Simulation summary

ZrWS₂ (Pmm2, orthorhombic) by DFT (PBE) -> lattice constant a 3.301 angstrom, length of lattice vector b 3.383 angstrom, lattice constant c 5.752 angstrom
Nb₃Al₈ (C2/m, monoclinic) by DFT (PBE) -> lattice constant a 9.522 angstrom, length of lattice vector b 3.831 angstrom, lattice constant c 10.04 angstrom, ρ_calc 4.601 g cm⁻³, mean NN distance 2.724 angstrom, angle between the a and c axes of the conventional cell 102.8 degrees
SnGe₇Si₂ (Cm, monoclinic) by r2SCAN meta-GGA -> lattice constant a 6.995 angstrom, length of lattice vector b 4.036 angstrom, lattice constant c 16.70 angstrom
Ni2ZnO4 (I41/a) by DFT (PBEsol) -> lattice constant a 5.797 angstrom, lattice constant c 8.067 angstrom, ρ_calc 6.046 g cm⁻³, mean NN distance 1.909 angstrom, mean interatomic distance between zinc and its 4 nearest neighbouring atoms 1.956 angstrom
SnSe₂O₆ (Pa3̄, cubic), substitutional indium on the tin site (InSn), 1 in 4 by DFT (PBE) -> lattice constant a 8.433 angstrom, average distance from the dopant site to its 6 nearest neighbors 2.174 angstrom, ΔV_atom/V_atom 1.737 %
MoTe₂, substitutional bismuth on the tellurium site (BiTe) in a sheet, 1 in 24 by DFT (PBEsol) -> lattice constant a 3.482 angstrom, separation of the outermost nuclei along the surface normal 3.891 angstrom, average distance from the dopant site to its 3 nearest neighbors 2.862 angstrom, change in the in-plane area per atom -0.574 %
Si5CGe4 (R3m), Bi substituting for Si (site 2 of 5), 1 in 15 by DFT (PBEsol) -> lattice constant a 3.812 angstrom, lattice constant c 46.68 angstrom, average distance from the dopant site to its 4 nearest neighbors 2.661 angstrom, ΔV_atom/V_atom 3.193 %
moncheite (PtTe₂), substitutional bismuth on the tellurium site (BiTe), 1 in 18 by r2SCAN+D3(BJ) -> lattice constant a 4.046 angstrom, lattice constant c 5.284 angstrom, average distance from the dopant site to its 3 nearest neighbors 2.784 angstrom, ΔV_atom/V_atom 0.291 %
MgZnO₂ (P3m1, trigonal) by DFT (PBEsol) -> lattice constant a 3.265 angstrom, lattice constant c 15.41 angstrom
HfZr₂TiN₂ (Amm2, orthorhombic), substitutional oxygen on the nitrogen site (ON) (next to 2 Hf, 2 Ti and 2 Zr), 1 in 8 by DFT (PBEsol) -> lattice constant a 3.196 angstrom, length of lattice vector b 7.622 angstrom, lattice constant c 7.209 angstrom, average distance from the dopant site to its 6 nearest neighbors 2.203 angstrom, ΔV_atom/V_atom -0.048 %
1T-PtSe₂, substitutional sulfur on the selenium site (SSe), 1 in 18 by PBE+D3(BJ) -> lattice constant a 3.758 angstrom, lattice constant c 4.831 angstrom, average distance from the dopant site to its 3 nearest neighbors 2.422 angstrom, ΔV_atom/V_atom -0.575 %
MgCdHg₃S₅ (Imm2, orthorhombic), substitutional silver on the mercury site (AgHg) (site 3 of 3), 16.7% Ag by r2SCAN meta-GGA -> lattice constant a 4.127 angstrom, length of lattice vector b 4.119 angstrom, lattice constant c 29.27 angstrom, average distance from the dopant site to its 4 nearest neighbors 2.518 angstrom, ΔV_atom/V_atom -1.201 %